First-principles data

## LuFe4B (#191), substitutional O impurity at the B site, 1 of 6 replaced
r2SCAN results
remark: doubtful
substitutional energy: -0.7 eV

## GeSiC (#109)
LDA results
remark: doubtful: it includes the strain energy of another functional's geometry
formation energy per atom: 0.4 eV/atom

## ScIn2CrO6 (#146)
AK13 results
electron effective mass m*: 1.33 m₀

## In8P4As3Sb (Cm), neutral In vacancy (site 3 of 8), 32-atom cell
r2SCAN results
mean outward displacement of first-shell atoms from the defect site: -0.161 Å
largest displacement magnitude among host-lattice atoms: 0.231 Å

## Hf2Zr2S7Se (#8), freestanding sheet, 2 monolayers
HSE12 results
remark: doubtful: the k-mesh, or the interpolation on it, may be too coarse
EA: 4.9 eV

## orthorhombic perovskite CaRuO3, (001) surface plane, 7.9 Å thick film
r2SCAN results
average DOS within approximately ±0.2 eV of the Fermi level: 0.177 states/eV per atom
spin polarization P close to the Fermi level: -98.92 %

## ZnSiO3 (#62), (100) surface plane, 9.8 Å thick film
HSE06 results
mean NN distance: 1.785 Å
film thickness (nucleus to nucleus): 9.324 Å
minimum atomic pair distance r_min: 1.662 Å

## ordered Ba0.75Ca0.25S (#65)
PBEsol results
theoretical band-gap energy: 1.9 eV

## LaIrZn (#62), (010) surface plane, 8.3 Å thick film
HSE03 results
average DOS within approximately ±0.2 eV of the Fermi level: 0.342 states/eV per atom

## La2Pd3Zn6 (#157), neutral La vacancy, cell size N_atoms = 33
r2SCAN results
average DOS within approximately ±0.4 eV of the Fermi level: 0.460 states/eV per atom

## Au2GaSb (I-42d), (110) surface, 8.0 Å film
HISS results
remark: doubtful: it includes the strain energy of another functional's geometry
surface energy σ: 0.5 J/m^2

## Na6LaLuAs4 (#12)
r2SCAN results
theoretical band-gap energy: 1.2 eV

## Ta4Pd (#69)
HISS results
average DOS within approximately ±0.2 eV of the Fermi level: 0.715 states/eV per atom

## Hf2VTe6 (#2), substitutional In impurity at the vanadium site, 1 of 4 replaced
r2SCAN+rVV10 results
average DOS within approximately ±0.4 eV of the Fermi level: 0.407 states/eV per atom
spin polarization P close to the Fermi level: 35.98 %
net magnetic moment of the simulation cell (spin only): 5.085 μ_B
largest atomic spin magnetic moment: 1.914 μ_B

## Ta3Sn (Pm-3n)
HISS results
average DOS within approximately ±0.4 eV of the Fermi level: 0.726 states/eV per atom

## TaPd2Cu (#123), (110) surface plane, 8.0 Å thick film
rMS-RPBEl results
vacuum work function: 4.3 eV

## CaLaCo4P4 (#123), (101) surface plane, 7.1 Å thick film
PBEsol results
average DOS within approximately ±0.2 eV of the Fermi level: 0.486 states/eV per atom
largest atomic spin magnetic moment: 0.000 μ_B

## Fe2Si (#164), substitutional In impurity at the Si site, 1 of 12 replaced
HSE12 results
average DOS within approximately ±0.4 eV of the Fermi level: 0.265 states/eV per atom
spin polarization P close to the Fermi level: -44.02 %
net magnetic moment of the simulation cell (spin only): 60.29 μ_B
largest atomic spin magnetic moment: 3.097 μ_B

## MgPd7As2Te2 (#139), substitutional Ge impurity at the As site, 1 of 4 replaced
TM results
average DOS within approximately ±0.4 eV of the Fermi level: 0.429 states/eV per atom

## Pd3Au8 (#12), neutral Au vacancy (site 1 of 4), cell size N_atoms = 33
r2SCAN+D3(BJ)-ATM results
average DOS within approximately ±0.4 eV of the Fermi level: 0.303 states/eV per atom

## MgCuHfO4 (#74)
r2SCAN results
cell volume per atom: 11 Å³ per atom

## Nb4AuZnC2 (#187), neutral Nb on the Au site, 32-atom supercell, referenced to the pure elements
PET-OMAD-S (machine-learned potential) results
E_form: 0.6 eV

## YbAl2Ge2, (0001)-oriented slab, ca. 14 Å thick
PBEsol results
vacuum work function: 4.2 eV

## ordered Sn0.125Ge0.125Si0.75 (#25), neutral Si vacancy (site 3 of 6), 32-atom supercell, referenced to the pure elements
MACE-MPA-0 (machine-learned potential) results
E_form: 1.3 eV